Simulation summary

When NiMoF6 in R-3 is calculated with M06-SX, the calculated lowest direct band-gap energy E_dir is 2.931 eV and the maximum local spin moment is 1.829 μ_B.

When Mg4InSe5 in I4/mmm is calculated with DFT-r2SCAN, the density ρ is 4.676 g/cm3, the avg. NN distance rNN is 2.720 angstrom, the lattice constant a is 3.922 angstrom, the unit-cell edge length c is 28.02 angstrom and the average distance from the In site to its 6 nearest neighbors is 2.833 angstrom.

When MnAg3 in I4/mmm is calculated with DFT-PBEsol (remark: not the ground state), the D(E) averaged from about 0.2 eV below to about 0.2 eV above EF is 0.525 states/eV per atom, the near-EF spin polarization is -46.48 % and the maximum local spin moment is 4.155 μ_B.

When C3H3BrN2O3 in P2_1/m (+1% biaxial strain in (100), no Poisson relaxation) is calculated with HSEsol, the calculated electronic band gap is 4.31 eV.

We ran rVV10 on C9Cl5N in P-1 and found that its bulk modulus K is 15 GPa.

We ran DFT-r2SCAN on ordered GaTe0.5S0.5 in R3m and found that its electron effective mass is 0.22 m_0.

We ran rMS-RPBEl on Sn2In2Te5 in P3m1 (ordering with P3m1 symmetry, 36% of pairs unlike) (remark: doubtful: it includes the strain energy of another functional's geometry) and found that its E_rel (reference: P-3m1 ordering, 29% unlike pairs) is -0.945 meV/atom.

We ran WC on YCo2NiGa4 in R-3m and found that its D(E) averaged from about 0.2 eV below to about 0.2 eV above EF is 0.571 states/eV per atom.

We ran DFT-PBEsol on PtCoPb2O6 in R-3 and found that its total magnetic moment per atom is 0.05 Bohr magnetons per atom.

When Mn3PtN in P-4m2 is calculated with HSE12, the calculated electronic band gap is 0.00 eV.

We ran DFT-HSE06 on Zr2TaS6 in C2/m and found that its D(E) averaged from about 0.2 eV below to about 0.2 eV above EF is 0.241 states/eV per atom.

We ran DFT-r2SCAN on Sn5S2SeTe2 in R-3m ((0001) in-plane biaxial strain of +0.8%) and found that its strain-induced change in total energy is 0.870 meV/atom and its average in-plane stress (tensile positive) is 0.632 GPa.

When RuCrIr6 in P4/mmm is calculated with PET-OMat-S (machine-learned potential) (remark: not the ground state), the mean atomic volume is 14.1 A^3/atom.

We ran DFT (LDA) on Fe4PtPd in F-43m (+2% strain along [001], no Poisson relaxation) and found that its D(E) averaged from about 0.2 eV below to about 0.2 eV above EF is 0.790 states/eV per atom, its near-EF spin polarization is -5.56 %, its maximum local spin moment is 2.206 μ_B, its strain-induced change in total energy is 4.527 meV/atom and its uniaxial stress σ (positive in tension) is 6.728 GPa.

When MnTeS2 in R-3m is calculated with DFT-PBEsol, the total magnetic moment per atom is 0.51 Bohr magnetons per atom.

When Pt3AgCu4 in Pmm2 (-3% uniaxial strain along [010], other dimensions held) is calculated with BEEF-vdW, the D(E) averaged from about 0.2 eV below to about 0.2 eV above EF is 0.452 states/eV per atom.

When CaRhCoP2 in I-4m2 (+1.5% biaxial strain in the (100) plane, other dimensions held) is calculated with N12 (remark: doubtful: the average over energy may be far from the value at the Fermi level itself, and can even change the other way), the D(E) averaged from about 0.2 eV below to about 0.2 eV above EF is 0.631 states/eV per atom.

We ran DFT-PBEsol on Hf4GaGeB2 in P-6m2 (remark: without LO-TO splitting) and found that its highest Γ-point phonon frequency is 576 cm⁻¹.

When Sr2AuAsO6 in C2/m is calculated with DFT-HSE06, the calculated lowest direct band-gap energy E_dir is 3.264 eV and the reciprocal of the direction-averaged inverse hole effective mass is 2.969 m_0.

When TaTi3Co12 in Immm (at p = 3 GPa) is calculated with DFT-r2SCAN (remark: doubtful), the lattice constant a is 4.965 angstrom, the length of lattice vector b is 7.628 angstrom, the unit-cell edge length c is 9.936 angstrom, the density ρ is 9.107 g/cm3, the avg. NN distance rNN is 2.469 angstrom and the shortest Ti–neighbor distance in the first coordination shell is 2.461 angstrom.

When C12H10Br2CdN2O4 in P-1 is calculated with rVV10, the softest optical mode frequency at q = 0 (negative if unstable) is 21.12 cm⁻¹.

We ran optB88-vdW on LiCuAg3Zn4 in Imm2 ((010) in-plane biaxial strain of +1%) and found that its D(E) averaged from about 0.2 eV below to about 0.2 eV above EF is 0.272 states/eV per atom.

We ran DFT-HSE06 on Ti3VAu2 in Cm and found that its D(E) averaged from about 0.2 eV below to about 0.2 eV above EF is 0.600 states/eV per atom.

We ran DFT-r2SCAN on Sr3SnHf2O9 in P4/mmm (at p = 1.5 GPa) and found that its lattice constant a is 4.087 angstrom, its unit-cell edge length c is 12.21 angstrom, its density ρ is 7.184 g/cm3, its avg. NN distance rNN is 2.204 angstrom and its average distance from the Sr site to its 12 nearest neighbors is 2.886 angstrom.